Q: What does r2SCAN+rVV10 give for MgCoGe in P4/nmm, No. 129?
A: The density of states within about 0.2 eV of the Fermi level is 0.469 states/eV per atom.

Q: What does HISS give for Y2AgGa in P4/mmm, No. 123?
A: The density of states within about 0.2 eV of the Fermi level is 0.481 states/eV per atom and the mean Fermi velocity is 5.127 10⁵ m/s.

Q: What does r2SCAN+SOC give for Nb6CN2 in P-31m, No. 162?
A: The density of states within about 0.2 eV of the Fermi level is 0.337 states/eV per atom.

Task: estimate the GGA-PBEsol result for Mo6RhCu in Pm-3, No. 200.
Answer: density of states within about 0.2 eV of the Fermi level 1.099 states/eV per atom, shear modulus (Hill average) 93.96 GPa, Young's modulus (Hill average) 252.5 GPa, elastic constant C11 488.0 GPa, elastic constant C12 160.5 GPa and elastic constant C44 63.64 GPa